First-principles data

r2SCAN+rVV10 run on Ti3B4Bi2 (space group #71) finished: total magnetic moment per atom = 0.00 μB per atom